Computed values

With r2SCAN+rVV10, we obtain for SiH2(NMe2)2 adsorbed on fluorinated α-Al2O3(0001), with 15.3 bridging F per nm² (adsorbed as the whole molecule, 0.73 per square nanometre) a closest nonbonded contact between adsorbate N and surface Al of 3.50 Å, a largest adsorption-induced change in Si-N bond length of 0.017 Å and a largest adsorption-induced change in Si-H bond length of -0.010 Å.

With r²SCAN, we obtain for scandium at a Σ5 coincidence-site-lattice symmetric tilt boundary in fcc Cu, (210) plane and [001] tilt axis (substituted for Cu, areal solute concentration 1.17 atoms/nm²) (remark: the solute changed the boundary's structure) a minimum Sc-Cu distance of 2.59 Å, a QTAIM (Bader) atomic charge of the Sc solute of 1.61 e and a GB expansion along the plane normal, referenced to the clean GB of 0.03 Å.

Calculations on Si-site Rh (Rh_Si) in zinc-blende SiGe (ordered-alloy cell, N↑ − N↓ equivalent to 0 μB with defect charge +1 and 1 μB with defect charge 0) with r²SCAN (remark: the same atoms are lower as another defect) yield a mass-weighted displacement ΔQ between charge states +1 and 0 of 2.43 amu^½ Å and a peak atomic displacement for the +1/0 charge-state pair of 0.11 Å.

Calculations on a Zn atom (bonded to 4 O; to 5 O without the defect; 3.15 Å from the defect) at interstitial H (charge -1; as a hydroxyl; nearest metals Zn at 2.5 Å, Zn at 2.6 Å, Zn at 2.7 Å, Ga at 2.8 Å and Ga at 2.8 Å) in amorphous InGaZnO_x (In/Ga/Zn molar ratio 1/3/6) with LAK on r2SCAN geometries (remark: such values missed their lab check; a learned potential made the glass; metals trap two of the electrons, and in HSE06 such forms are almost never as stable as charge +1) yield a ⁶⁷Zn C_Q of -16.3 MHz.

With HSE06-D3(BJ)//r2SCAN+rVV10, we obtain for the reaction CH3* + H* → CH4(g) (recombinative desorption) at a threefold atom at the trench's edge and the dimer atom that it bears (Ga-CH3 and As-H) on otherwise bare β2(2×4)-reconstructed GaAs(001) surface (lateral cell area of 2.55 nm²) (remark: not checked against measurements; the surface rearranged as it relaxed) a reaction energy ΔE_r to the isolated products of 0.11 eV, a reaction energy, final state = products on the surface before desorption of -0.14 eV and an energy of desorption of the gaseous product of 0.25 eV.

With harmonic transition-state theory on rev-vdW-DF2, we obtain for the dissociation of adsorbed BN into adsorbed B and N on Al-terminated Al₃Ta(110) (remark: this method missed its lab check on barriers) a log10 of the rate constant of the forward reaction in s⁻¹ at 200 °C of -6.9, a log10 of the rate constant of the forward reaction in s⁻¹ at 300 °C of -3.4, a log10 of the rate constant of the forward reaction in s⁻¹ at 400 °C of -1.0 and a common logarithm of the rate constant of the back reaction in s⁻¹ per site, at 300 °C and unit coverages of 9.1.

Calculations on the etch step (*Ge)SiCl3 → *GeCl + SiCl2(g) (SiCl2 leaving; once the site has reacted with 2 Cl2; Ge in place of two of the site's Si neighbours) on Si(100)-(2×1):Cl with one Cl on each dimer atom (A = 1.18 nm² per surface cell) with r2SCAN+rVV10 (remark: includes the strain of a crowded layer) yield a zero-point-energy contribution to the activation barrier of -0.03 eV and a ΔZPE for the step to the separated products of -0.07 eV.

Calculations on the (112̄3) symmetric tilt grain boundary about the [11̄00] axis in hcp Re with LAK + Landauer transport (remark: the same calculation in r2SCAN missed its lab check) yield a specific resistance of 0.964 fΩ m², a mean reflection coefficient for electrons of 54.0 % and a Landauer G/A of 0.5600 ×10¹⁵ S/m².

Calculations on Sn-site La (La_Sn) in romarchite (SnO) with r2SCAN+rVV10 yield a Q_Bader(La), q = +1 of 2.01 e.

Calculations on an isolated pair of neutral V and Cd atoms (lowest electronic state found, head-on collision, by centre-of-mass energy) with scalar-relativistic PBE0 (remark: not checked against measurements) yield a distance of closest approach at 1 eV of 2.194 Å, a distance of closest approach at 3 eV of 1.980 Å, a distance of closest approach at 10 eV of 1.670 Å, a distance of closest approach at 30 eV of 1.384 Å, a distance of closest approach at 100 eV of 1.079 Å and a distance of closest approach at 300 eV of 0.827 Å.

Calculations on the dissociation of adsorbed O₃ into adsorbed O₂ and O on Cl-precovered Rh(111) (6.0 Cl atoms per nm²) (lateral cell area: 1.01 nm²) with harmonic transition-state theory on rev-vdW-DF2 (remark: this method missed its lab check on clean surfaces' barriers; an adsorbed state may be short-lived; it may split as it lands; the saddle has no imaginary mode on a rigid slab; the saddle is mainly another motion than the bond's breaking) yield a log10 of the rate constant of the forward reaction in s⁻¹ at 200 °C of 11.2, a log10 of the rate constant of the forward reaction in s⁻¹ at 300 °C of 11.5 and a log10 of the rate constant of the forward reaction in s⁻¹ at 400 °C of 11.6.

Calculations on tetrakis(dimethylamido)hafnium adsorbed on a full inhibitor layer of hexafluoroacetylacetone (enol) (bound by Hhfac → C5HO2F6* + ½ H2; 2.0 per nm²), less one molecule per cell, on W(110) (clean surface) (10 Pa gas pressure, 1.48 nm² cell) with transition-state theory on r2SCAN+rVV10 (remark: not checked against measurements; with estimated vibrations) yield a log10 of the equilibrium site occupancy (fraction of sites) by the intact molecule at 250 °C, neglecting reactions of -5.0.